Simulation summary

compound, symmetry, system, functional, remark, result
ordered NbAs0.25P0.75, "Cm, no. 8", "V_Nb^{×} (site 1 of 8), 32-atom supercell", r²SCAN, -, density of states N(E) averaged over approximately E_F ± 0.4 eV 0.435 states/eV per atom
Hf2Zr3NbN6, "P4mm, no. 99", "C_N (next to 1 Hf and 5 Zr), 8.33% C-doped", r²SCAN, -, density of states N(E) averaged over approximately E_F ± 0.4 eV 0.300 states/eV per atom
Zr4InN3, P63/mmc, -, BEEF-vdW, -, density of states N(E) averaged over approximately E_F ± 0.4 eV 0.291 states/eV per atom
TaNb6C2N5, "P-6m2, no. 187", -, GGA-PBEsol, -, density of states N(E) averaged over approximately E_F ± 0.4 eV 0.372 states/eV per atom
FeNbF6, "Fm-3m, no. 225", "Ta_Nb, 1 out of 4", GGA-PBEsol, -, density of states N(E) averaged over approximately E_F ± 0.4 eV 0.547 states/eV per atom; electron spin polarization in an energy window around E_F -98.16 %; total spin moment m_s of the cell 12 μ_B; largest local magnetic moment (spin contribution) 3.459 μ_B
TaTi2Mo5, "P4_2/mmc, no. 131", -, MS1, -, density of states N(E) averaged over approximately E_F ± 0.4 eV 1.004 states/eV per atom
T′-La2CuO4, "I4/mmm, no. 139", "Br_O (6-fold site), 1 out of 20", r²SCAN, -, density of states N(E) averaged over approximately E_F ± 0.4 eV 0.098 states/eV per atom
Nb5Si3, "P6_3/mcm, no. 193", -, rev-vdW-DF2, -, density of states N(E) averaged over approximately E_F ± 0.4 eV 0.712 states/eV per atom
NbW3Se5Te3, "P3m1, no. 156", "V_Se^{×} (site 1 of 5), 36-atom supercell", HSEsol, -, density of states N(E) averaged over approximately E_F ± 0.4 eV 0.216 states/eV per atom
In3S4, "Cmmm, no. 65", -, AM05, -, density of states N(E) averaged over approximately E_F ± 0.4 eV 0.139 states/eV per atom
ordered LaPd2In0.5Al1.5, "C222, no. 21", -, HSEsol, -, density of states N(E) averaged over approximately E_F ± 0.4 eV 0.548 states/eV per atom
L21 MnFe2Al, -, "Pb_Al, 1 out of 8", SCAN+rVV10, not the ground state; doubtful: the result may owe much to the strain of another method's geometry, density of states N(E) averaged over approximately E_F ± 0.4 eV 1.019 states/eV per atom; electron spin polarization in an energy window around E_F -21.19 %; total spin moment m_s of the cell 48.47 μ_B; largest local magnetic moment (spin contribution) 2.260 μ_B
La2RhSi3, "P6/mmm, no. 191", "Ga_Si, 1 out of 12", r²SCAN, -, density of states N(E) averaged over approximately E_F ± 0.4 eV 0.461 states/eV per atom
LaZnNiGe2, I-4m2, "Au substituting for Zn, 1 in 5", BEEF-vdW, -, density of states N(E) averaged over approximately E_F ± 0.4 eV 0.397 states/eV per atom
PtPdTe3S, -, 2D sheet, SCAN+rVV10, -, density of states N(E) averaged over approximately E_F ± 0.4 eV 0.448 states/eV per atom
BaIrP, P213, "Sb substituting for P, 1 in 16", BEEF-vdW, -, density of states N(E) averaged over approximately E_F ± 0.4 eV 0.320 states/eV per atom
Ca2RhZn3, "R-3m, no. 166", "V_Ca^{×}, 24-atom supercell", MS-B86bl, -, density of states N(E) averaged over approximately E_F ± 0.4 eV 0.508 states/eV per atom
Co5RuNi6Cu3, P31m, -, r²SCAN, -, density of states N(E) averaged over approximately E_F ± 0.4 eV 0.793 states/eV per atom; electron spin polarization in an energy window around E_F -46.51 %; largest local magnetic moment (spin contribution) 1.867 μ_B
PdNi2S4, "I4_1/amd, no. 141", -, GGA-PBEsol, -, density of states N(E) averaged over approximately E_F ± 0.4 eV 0.554 states/eV per atom
La4Pd2Sn5, "C2/m, no. 12", "Y_La (15-fold site), 1 out of 12", BEEF-vdW, -, density of states N(E) averaged over approximately E_F ± 0.4 eV 0.566 states/eV per atom
Nb10Si7, "P-31m, no. 162", "V_Nb^{×} (site 2 of 3), 34-atom supercell", HSEsol, "doubtful: the average over energy may be far from the value at the Fermi level itself, and can even change the other way", density of states N(E) averaged over approximately E_F ± 0.4 eV 0.381 states/eV per atom
Sc5Te3, "P6_3/mcm, no. 193", "Ti_Sc (5-fold site), 1 out of 20", GGA-PBEsol, -, density of states N(E) averaged over approximately E_F ± 0.4 eV 0.880 states/eV per atom
Ca2MgNi4Sb3, "P-4m2, no. 115", "Mg_i^{×}, 30-atom supercell", r²SCAN, -, density of states N(E) averaged over approximately E_F ± 0.4 eV 0.442 states/eV per atom
Pt3Cu2Al3, P4mm, -, r²SCAN, -, density of states N(E) averaged over approximately E_F ± 0.4 eV 0.341 states/eV per atom